Calculated properties

- orthorhombic OsPuSi (Pnma): DFT-r2SCAN max. atomic moment 4.52 μ_B, μ0M 0.00 T, magnitude of the spin polarisation of the Fermi-level density of states 0.00 %, energy by which FM order is favored over the best competing order -15 meV per magnetic atom
- trigonal Sn2CuCoSc2 (P3m1): DFT-r2SCAN max. atomic moment 1.53 μ_B, μ0M 0.00 T, magnitude of the spin polarisation of the Fermi-level density of states 0.00 %, energy by which FM order is favored over the best competing order -77 meV per magnetic atom